H-passivated Ge(001)-(2×1), reaction GeH3SiH3(g) + H* → GeH3* + SiH4(g) (exchange with a surface group; the molecule's Ge atom gives one of its own H atoms to the leaving group, and takes the surface's) at a surface Ge atom, 2.56 nm² cell
functional: r2SCAN+rVV10
remark: the saddle covers only part of the step
zero-point vibrational energy (ZPVE) correction to the barrier height, measured from the adsorbed state: -0.05 eV
zero-point correction to ETS, with the separated reactants as the zero of energy: -0.02 eV